Simulation summary

When Ta in fcc Rh (at the Σ7 (321)[-111] STGB) (Rh-site substitution, solute areal density 3.7 nm⁻²) is calculated with r2SCAN, the minimum Ta-Rh internuclear distance is 2.61 Å, the net Bader charge of the Ta solute atom is 1.61 e and the normal expansion relative to the clean grain boundary is 0.08 Å. We ran PBEsol ΔSCF on HSE06 geometries on an O atom (bonded to 1 Ga at 1.83 Å, 1 Al at 1.86 Å and 1 Zn at 1.98 Å; 3.0 Å from the defect's centre; 0.8 Å into the amorphous InGaZnO4 from the interface) at a Ga vacancy with added 2 H (charge -1; 2.3 Å into the amorphous InGaZnO4 from the interface) in a stack of a-Al2O3 on a-InGaZnO4 (remark: atoms' shifts narrowly missed their lab check; one small model of the interface; includes a wider rearrangement of the stack; an unsure alignment; the passivant doesn't stay bonded at the defect) and found that its O 1s core-level shift relative to the same atom in the defect-free structure is 0.15 eV, its initial-state contribution to the O 1s core-level shift relative to the same atom without the defect is 0.20 eV and its O 1s chemical shift due to final-state effects, relative to the same atom in the defect-free system is -0.05 eV. When the reaction Al(N(CH3)2)3* → Al(N(CH3)2)2* + N(CH3)2* on Al/Sc-terminated Al3Sc(111) precovered with 2.0 acac per nm² (2.03 nm² cell, acac: acetylacetonate) is calculated with harmonic transition-state theory on rev-vdW-DF2 (remark: this method missed its lab check on clean surfaces' barriers; the layer rearranges into a higher form than its reference, and a lower one may exist; may be too fast, as any rise to the separated fragments isn't counted), the log10(kf/s⁻¹) at 200 °C is 5.2, the log10(kf/s⁻¹) at 300 °C is 6.6 and the log10(kf/s⁻¹) at 400 °C is 7.6. When an O atom (of a hydroxyl; neighbours In at 2.25 Å (which has 6 O), In at 2.36 Å (6 O), In at 2.37 Å (4 O); H at 0.999 Å; 1.0 Å from the defect) at interstitial H (charge -1; as a hydroxyl; nearest metals In at 2.6 Å, In at 2.6 Å, In at 2.7 Å, Ga at 3.1 Å and In at 3.1 Å) in amorphous In-Ga-Zn oxide (In:Ga:Zn = 4:1:1) is calculated with HSE06 on r2SCAN geometries (remark: such values missed their lab check; a learned potential made the glass; metals trap two of the electrons, and in HSE06 such forms are almost never as stable as charge +1; includes a lasting rearrangement of the glass), the ¹⁷O quadrupolar coupling constant C_Q is -3.89 MHz and the electric-field-gradient (EFG) asymmetry η is 0.86. When a single Si adatom on Si(100)-(2×1), with one Cl on each dimer atom is calculated with PBEsol (remark: not checked against measurements; the adatom is metastable, as it's lower once it enters or rearranges the surface), the E_ads (vs. isolated atom, negative = bound) is -2.697 eV. We ran binary-encounter-Bethe (BEB) theory on G0W0 levels//ωB97X-D3(BJ) on gaseous RuHF2 (name: difluorohydridoruthenium) (remark: not checked against measurements) and found that its total electron impact ionisation cross-section at 100 eV is 8.13 Å², its total electron impact ionisation cross-section at 200 eV is 7.14 Å², its total electron impact ionisation cross-section at 500 eV is 4.58 Å² and its total electron impact ionisation cross-section at 1000 eV is 2.88 Å². When the reaction As-Se + H2 → As-H + H-Se of one molecule with one As-Se bond in amorphous As2Se3 (at one 2.52 Å bond picked for a low product, with the attacked As bonded to 3 Se, and the leaving Se to 2 As at an angle of 87° to the bond) is calculated with rev-vdW-DF2 on r2SCAN+rVV10 geometries (remark: barely checked against measurements; a learned potential made the glass; probably about 0.2 eV too low, to judge by coupled cluster on molecules), the energy of the activated complex relative to the free gas and the bare glass is 1.28 eV and the reaction barrier measured from the molecule's most stable state beside the bond is 1.27 eV. When a zirconium–silicon defect pair (Zr(Al)–Si(Al)) in wurtzite aluminum nitride (space group P6_3mc) (charge 0, spin 1, about C1 symmetry, nucleus: Zr with 5 N at 2.12 to 2.67 Å, part of the defect and with the most spin) is calculated with DD-PBE0 on HSE06 geometries (remark: hardly checked against measurements for such a metal; the orbital term is left out, and may be large; the isotropic part lacks core polarization), the ⁹¹Zr anisotropic hyperfine coupling constant b (A∥ = a + 2b) is -6.28 MHz.